Calculated properties

| formula | symmetry | case | functional | remark | result |
|---|---|---|---|---|---|
| NbFe<sub>4</sub>Pd | F-43m | - | hybrid DFT (HSE06) | - | bulk modulus 147 GPa |
| moganite (SiO2) | C2/c | +1.5% biaxial strain in the (010) plane, other dimensions held | r2SCAN+D3(BJ)-ATM | - | strain energy 1.702 meV per atom; avg. in-plane stress (+ = tension) 1.432 GPa |
| Sc<sub>2</sub>PdCu | P4/mmm | - | DFT-PBEsol | - | heat of formation -0.58 eV per atom |
| GeLi2S4Zn | I-42m, No. 121 | at the lattice parameters of Li2ZnGeSe4 | DFT-PBEsol | - | lowest optical phonon frequency at Γ (imaginary shown as negative) 104.9 cm^-1; ε<sub>∞</sub> (isotropic average) 5.011; static refractive index n(0) averaged over directions 2.239; optical birefringence (extraordinary minus ordinary) -0.200 |
| GaAl<sub>4</sub>N<sub>5</sub> | I4/m | under uniaxial strain of +1.5% in the [001] direction, other dimensions fixed | GW (G0W0@r2SCAN) | - | calculated E<sub>g</sub> (direct) 5.461 eV |
| Ca<sub>2</sub>CuO<sub>4</sub> | I4/mmm | - | DFT (r2SCAN) | - | heat of formation -2.04 eV per atom |
| WVTe<sub>4</sub> | P-6m2 | - | hybrid DFT (HSE06) | - | electron effective mass m* 1.52 m_0 |
| P<sub>2</sub>Se<sub>5</sub> | Fdd2 | - | DFT-PBEsol | without LO-TO splitting | top zone-centre optical mode 406 cm^-1 |